DFT results

reaction of gaseous MoF5 with 13/2 Si2Cl6(g) to give solid MoSi2, 39/4 SiCl4(g) and 5/4 SiF4(g); rev-vdW-DF2 (remark: this method missed its lab check, putting depositions too far uphill); electronic reaction energy: -7.55 eV; reaction free energy with each gas at 1 bar (200 °C): -9.11 eV; reaction free energy with each gas at 1 bar (300 °C): -9.39 eV; reaction free energy with each gas at 1 bar (400 °C): -9.65 eV
In-Ga-O in the amorphous phase (In:Ga at. ratio 1:1), Ga atom (neighbours O at 1.81, 1.83, 1.83 and 1.84 Å; nearest metal Ga at 3.10 Å; 2.43 Å from the defect) at interstitial H (charge +1; as a hydroxyl; nearest metals Ga at 2.4 Å, Ga at 2.5 Å, In at 2.6 Å, In at 2.6 Å and In at 2.7 Å); LAK on r²SCAN geometries (remark: such values missed their lab check; a learned potential made the glass; the sign means little, as η is near 1); quadrupole coupling C_Q of ⁷¹Ga: -12.4 MHz; field-gradient asymmetry η: 0.98
amorphous HfO2 surface with F at an areal density of 6.7 atoms/nm², C atom (bonded to H and 2 O) of intact adsorbed HCOOH, adsorbate coverage of 0.84 per nm²; r²SCAN ΔSCF on r²SCAN+rVV10 geometries (remark: not checked against measurements; one small patch, and a learned potential made the glass; the surface is metastable, as it has a lower form; at best metastable, as a reacted form is lower; a bond of the surface opens; less sure, as electrons probably drifted into a level that the hole pulls down); core-level C 1s binding-energy shift (relative to C bonded to H and 2 O in gaseous HCOOH): -0.82 eV; final-state (screening) part of the C 1s shift (relative to C bonded to H and 2 O in gaseous HCOOH): -2.46 eV
AbA BcB-stacked Janus bilayer WSSe (S-W-Se/Se-W-S), under 4 GPa of vertical compressive stress, atomic planes lettered upward, capitals mark anions; HSE06 on r²SCAN+rVV10 geometries (remark: not checked against measurements); valence band maximum relative to the vacuum above (at Γ): -5.900 eV; share of the valence band maximum on layer 1 from the bottom: 44 %; share of the valence band maximum on layer 2 from the bottom: 56 %; conduction band minimum relative to the vacuum above (at K): -4.124 eV; share of the conduction band minimum on layer 1 from the bottom: 100 %; share of the conduction band minimum on layer 2 from the bottom: 0.00 %